First-principles data

Crystal & System & Method & Remark & IAO partial charge on C in the ground state [e] \\
\hline
nitrided SiO2/4H-SiC (polar faces) & C atom (bonded to 1 C at 1.69 Å and 3 Si at 1.91 to 1.96 Å; bonded to the added C; 6.3 Å into the 4H-SiC from the interface at the Si face (0001) of 4H-SiC) at C on Si's site (charge 0; 5.8 Å into the 4H-SiC from the interface at the Si face (0001) of 4H-SiC) in a stack & HSE06 & one small model of the interface & -0.78 \\